crystal	symmetry	system	functional	remark	result	measured
(001) Ta4Zn surface	#11	-	r2SCAN meta-GGA	-	work function 4.02 eV	-
bixbyite-type Ti2O3	-	-	r²SCAN+U	-	bulk modulus 198 GPa	Ti2O3 (α-Al2O3 type, R-3c): bulk modulus = 207.63 GPa (296 K, adiabatic, Hill average of single-crystal constants, ultrasonic pulse)
HfGeSe3	#62	-	derived from HSE06, and from the study of doping limits (r²SCAN+rVV10, against HSE06's band edges)	-	span between the two doping limits 1.28 eV	-
Li2MgSnSe4	#31	-	the study of doping limits (r²SCAN+rVV10, against HSE06's band edges)	-	p-type doping limit above the valence-band top 0.83 eV; n-type doping limit below the conduction-band bottom 0.71 eV; lower doping limit 0.71 eV	-
La2Zn2SbAsO2	#10	-	HSE06 hybrid DFT	-	computed band gap with spin-orbit coupling 1.12 eV; energy above competing phases 62 meV/atom	-
Hf7Sn4C5	#164	no spin	r2SCAN meta-GGA	-	computed band gap 0.00 eV	-
rock-salt ScS	Fm-3m	compare: structure	LDA against the same structure relaxed again	-	energy in LDA above the lower structure in its try's report 19 meV per atom	-
Ni5Pt3	#166	-	r2SCAN meta-GGA	-	energy of formation -0.09 eV per atom	-
AgF3	#178	-	HSE06 hybrid DFT	-	computed band gap 2.06 eV	-
Na2HgSiO4	#7	-	r2SCAN meta-GGA	-	energy of formation -1.98 eV per atom	-
Cd3Sb2I6	P-3m1	-	r²SCAN+rVV10	-	energy of formation -0.56 eV per atom	-
SrCaSn2Se2S2	#139	-	r2SCAN meta-GGA	-	bulk modulus 53 GPa	-
YAl(BO3)2	#148	-	HSE06 hybrid DFT	-	computed band gap 7.39 eV	-
Ag3Sn5P6	I-43m	-	r²SCANh	-	computed least direct gap 1.18 eV; density 5.63 g/cm³; energy above competing phases 20 meV/atom	-
(211) TiTaOs2 surface	#225	-	r2SCAN meta-GGA	-	surface energy 2.80 J/m²	-
BaLaPd2	#57	-	r2SCAN meta-GGA	-	net moment 0.00 μB per atom	-
NaPaF6	#84	-	r²SCAN+rVV10	-	volume 13.6 Å³ per atom	-
Cs2NaAs	#194	-	r²SCAN+rVV10	-	shear modulus 8 GPa; Young's modulus 21 GPa	-
W7S22	P1	-	r²SCAN+rVV10	-	density 5.22 g/cm³; energy above competing phases 22 meV/atom; cohesive energy 5.00 eV/atom	-
Sr3CuO2(O2)2	#14	-	r²SCAN+U+rVV10	-	largest atomic moment 0.57 μB; magnetisation 0.00 T; lead of parallel spins over the best other order -156.3 meV per magnetic atom	-
Na	#136	-	r2SCAN meta-GGA	-	energy of formation 0.01 eV per atom	-
Mg4Rh3Pt9	#221	-	r2SCAN meta-GGA	-	bulk modulus 203 GPa	-
Nd3GdAl4O12	Pm	-	r2SCAN meta-GGA	4f moments left out; the magnetic order is undecided	largest atomic moment 6.88 μB; magnetisation 0.39 T; lead of parallel spins over the best other order 0.0 meV per magnetic atom	-
MgCoAlO4	Imma	-	r2SCAN meta-GGA	-	bulk modulus 207 GPa	-